Computed values

PBEsol run on NiSn [P63/mmc, no. 194], same cell size and shape as AuSn finished: net spin moment = 0.00 μB/atom
RS-DDH+SOC run on Mg3S7Zn4 [R3m, no. 160] finished: calculated VBM–CBM gap = 3.77 eV
r2SCAN run on Ag2AlGaS3Te [P1, no. 1] finished: E_f = -0.67 eV atom⁻¹
HSE06 run on Ni2PdSn [P63/mmc] finished: lowest optical phonon frequency at Γ (imaginary shown as negative) = 76.33 cm⁻¹
r2SCAN run on Pb6PdPtSr2 [Amm2, no. 38] (remark: without LO-TO splitting) finished: highest Γ-point phonon frequency = 161 cm⁻¹
PBEsol run on Al6Fe2TiZr3 [R3m, no. 160] finished: mass density = 5.154 g/cm^3, mean nearest-neighbour distance = 2.667 Å, a-axis lattice constant = 5.193 Å, c-axis length = 24.63 Å, avg. distance from Zr to its 16 NNs = 3.050 Å, avg. distance from Ti to its 16 NNs = 3.035 Å
r2SCAN run on MgPb2Se4Sn [P2/m, no. 10] (remark: without LO-TO splitting) finished: highest Γ-point phonon frequency = 182 cm⁻¹
LDA (VWN) run on TaNb2WP4 [Pmm2] finished: calculated VBM–CBM gap = 0.00 eV
r²SCAN+SOC run on AlBiLiO6Sc [R3, no. 146], +1.5% [1-100] uniaxial strain finished: elastic strain energy = 1.434 meV per atom, uniaxial tensile stress (negative in compression) = 2.776 GPa
HISS run on Hf2OZr2 [P-3m1, no. 164] finished: density of states within about 0.2 eV of the Fermi energy = 0.475 states/eV per atom
MS1 run on La2NbS8Ta [C2, no. 5] finished: V/N = 23.8 A^3/atom
LDA run on BiSe [Fm-3m] finished: density of states within about 0.2 eV of the Fermi energy = 0.690 states/eV per atom, Fermi velocity averaged over the Fermi surface = 10.36 10⁵ m/s
r²SCAN+D3(BJ) run on C2InO6Rb [R-3, no. 148] finished: V/N = 13.9 A^3/atom
PBEsol run on Cl2CuLi4N [Immm, no. 71] finished: V/N = 15.3 A^3/atom
r2SCAN run on Pd3Se2 [R32] finished: bulk resistivity × MFP, c direction = 21.87 10⁻¹⁶ Ω m²
r²SCAN+D4 run on Be2MgS2Se [Cc, no. 9], -1.2% [001] uniaxial strain finished: calculated VBM–CBM gap = 3.22 eV
r²SCAN+SOC run on AlGa3Ge4Pt4 [P-43m, no. 215] finished: V/N = 17.6 A^3/atom
PBEsol run on Hf4CN [Cmmm] finished: lowest optical phonon frequency at Γ (imaginary shown as negative) = 44.61 cm⁻¹
HSE06 run on In2Bi3SbTe2 [P1] (remark: doubtful: it includes the strain energy of another functional's geometry) finished: E_f = -0.12 eV atom⁻¹
r2SCAN run on Ca2Pb3O8 [C2/m], at 5 GPa (remark: without LO-TO splitting) finished: highest Γ-point phonon frequency = 581 cm⁻¹
r2SCAN run on BaCuO4 [P-1, no. 2] finished: V/N = 14.3 A^3/atom
r2SCAN run on Ga3MoZn3 [R-3m, no. 166] finished: calculated VBM–CBM gap = 0.00 eV
SevenNet-l3i5 (machine-learned potential) run on CaPdO3 [P6322] finished: lowest optical phonon frequency at Γ (imaginary shown as negative) = 98.60 cm⁻¹
r2SCAN run on damiaoite (In2Pt), shear strain of +1.5% between the [110] and [001] directions finished: mean nearest-neighbour distance = 2.766 Å, shortest Pt–X distance (X in the first shell) = 2.766 Å, longest Pt–X distance (X = first-shell neighbor) = 2.783 Å